First-principles data

BiRuIrTeSeS in P21, #4 by DFT-HSE06 → calculated Eg^dir 1.40 eV
Nd2WO6 in P212121 by DFT-HSE06 (remark: 4f levels left out) → calculated Eg^dir 4.87 eV
TlSbSe2 in P21/c, #14 by DFT-HSE06 → calculated Eg^dir 1.29 eV, calculated energy gap including spin-orbit interaction 1.24 eV [measured: TlSbSe2 (monoclinic, P21): band gap = 0.82 eV (single crystal)]
InGa2N3 (indium gallium nitride) in Cmc21, #36 by DFT-HSE06 → calculated Eg^dir 2.21 eV